Computed values

Compound & Space group & Theory & Result \\
\hline
rhombohedral cadmium monosulfide & R3m & r2SCAN+rVV10 shifted to the HSE06 gap & calculated absorption onset energy minus bandgap 0.03 eV; energy at which direct absorption first reaches 10 per micrometre 3.50 eV; α at 589 nm (direct transitions only) 0.00 per μm; theoretical maximum power conversion efficiency of a 0.5 μm thick solar cell from direct absorption 17.4 % \\
tetragonal CuRu₄Ti₅ & P4/mmm & DFT-r2SCAN & PDOS(EF) of titanium 3d orbitals per eV per atom of Ti 0.66; PDOS(EF) of ruthenium 4d orbitals per eV per atom of Ru 0.17; PDOS(EF) of copper 3d orbitals per eV per atom of Cu 0.29 \\
monoclinic Zn₃LaGe₂ & C2/m & DFT-r2SCAN & resistivity × MFP, worst axis 24.8 ×10⁻¹⁶ Ω m² \\
TmRhGe & Pnma & DFT-r2SCAN & density of states at the Fermi energy 0.36 per eV per atom \\
NbMnP & P-62m & DFT-r2SCAN & E_f -0.84 eV/atom \\
monoclinic Mg₆Y₃La & P2₁/m & DFT-r2SCAN & E_f -0.09 eV/atom \\
triclinic C₁₄H₁₄Cl₂CuN₂ & P1̄ & r2SCAN+rVV10 & energy separation to the next valence band of the same spin 0.00 eV \\
triclinic WLuO₄Cl & P1̄ & DFT-r2SCAN & average electron effective mass 1.70 m₀ \\
tetragonal Zn₅CuNi₂ & I4/mmm & DFT-r2SCAN & density of states at the Fermi energy 0.39 per eV per atom \\
orthorhombic RhBeRbSe₃ & Cmcm & DFT-r2SCAN & average electron effective mass 0.66 m₀ \\
monoclinic MoTi₂Ba₃O₉ & C2/m & r2SCAN+U shifted to the HSE06 gap & long-wavelength refractive index 2.48; electronic contribution to the dielectric constant 6.15; index of refraction at 589 nm 3.22; static electronic birefringence 0.029; double refraction for 589 nm light 0.272; energy at which direct absorption first reaches 1 per micrometre 2.14 eV \\
orthorhombic RbAsH₂ & Pmmn & DFT-r2SCAN & energy separation between the two highest valence bands 0.37 eV \\